First-principles data

We ran r2SCAN+rVV10 on the reaction Hf(OtBu)4 → Hf(OtBu)3* + OtBu* (Hf(OtBu)4 = tetrakis(tert-butoxo)hafnium) on pristine Cu(111) (1.48 nm² supercell) (remark: crowded by its periodic images) and found that its transition-state Bader charge of the reacting Cu atom is 0.21 e, its transition-state Bader charge of the reacting Hf atom is 2.44 e and its transition-state Bader charge of the reacting O atom is -1.13 e.